Simulation summary

When CoMnF6 (C2) is calculated with r2SCAN+U, the ρ_calc is 3.88 g/cc.
We ran r²SCAN on Pd₆BeIn₂ (P6̄2m) and found that its net magnetic moment μ is 0.00 Bohr magnetons per atom.
When Li₂ThO₃ (Cmmm) is calculated with r²SCAN, the ρ_calc is 5.98 g/cc, the decomposition energy (negative if stable) is 125 meV per atom and the cohesive energy is 5.88 eV per atom.
When LaMgAuSb₂ (P3m1) is calculated with r2SCAN+rVV10, the ρ_calc is 7.26 g/cc, the decomposition energy (negative if stable) is 81 meV per atom and the cohesive energy is 3.90 eV per atom.
When Cs5HoTe4 (Pmmn) is calculated with GGA-PBE (remark: 4f moments left out), the net magnetic moment μ is 0.00 Bohr magnetons per atom.
When LiSc₃Al₃Si₂ (Amm2) is calculated with GGA-PBE, the V/N is 17.7 Å3/atom.
We ran r2SCAN+rVV10 on SrHgCdF6 (P-6) and found that its V/N is 12.8 Å3/atom.
When La5CoSi2 (Fmmm) is calculated with r²SCAN, the E_form is -0.42 eV per atom.
When Li₃MoBr₆ (R32) is calculated with r2SCAN+D4, the V/N is 23.5 Å3/atom.
We ran r2SCAN+U on ZnCo2O4 (Fd-3m) and found that its net magnetic moment μ is 0.00 Bohr magnetons per atom.
We ran GGA-PBE on V₂IrB₆ (P6̄m2) and found that its net magnetic moment μ is 0.00 Bohr magnetons per atom.
When KBrF₆ (Fm3̄m) is calculated with PBE0, the V/N is 23.4 Å3/atom.